First-principles data

Task: estimate the r²SCAN result for a neutral Zn vacancy in copper zinc tin sulphide (I-4, No. 82) (Zn-rich).
Answer: defect formation energy 2.3 eV